Simulation summary

When tetragonal magnesium indium selenide (#82) is calculated with DFT (LDA) (remark: doubtful: it includes the strain energy of another functional's geometry), the energy relative to the R-3m structure is 13.84 meV/atom.
We ran DFT (LDA) on trigonal manganese ditelluride (#164) (remark: doubtful: it includes the strain energy of another functional's geometry) and found that its energy relative to the R-3m structure is -7.65 meV/atom.
When trigonal cobaltous chloride (#164) is calculated with r²SCAN+SOC (remark: doubtful: it includes the strain energy of another functional's geometry), the energy relative to the R-3m structure is 0.30 meV/atom.
When HfSTe (P2/m) is calculated with r²SCAN+rVV10, the energy relative to the R-3m structure is -2.14 meV/atom.